First-principles data

Compound, Case, Functional, Remark, Energy of the crystal that it was cut from relative to the bulk monoclinic (P21/c) phase [meV per cation]
nonpolar o-phase (Pbcn) Hf0.5Zr0.5O2 (111) film with 5 layers of metal ions and vacuum on both sides, "indexing cell 4.9 × 5.7 × 5.2 Å, alternate-plane Hf/Zr order, substitution per face: 2 NH for O per 48 Å²", LDA on r2SCAN+rVV10 geometries, not checked against measurements, 194.4